Calculated properties

Task: estimate the r²SCAN+rVV10 result for a gain peak (mostly the umbrella of CH3 bonded to C) in the infrared difference spectrum (after less before, reacting groups only, field normal to the surface, 20 cm-1 line width) of the step Hf(NEtMe)4 → Hf(NEtMe)3* + NEtMe* on p(2×2) buckled-dimer reconstruction of clean Si(100) (1.2 nm² surface cell) (remark: not checked against measurements; this method's intensities are noisy on Si and Ge, and weak ones by twofold or more; the product may have lower forms).
Answer: infrared intensity gained (per cell, as that of one line of the same height) 16 km/mol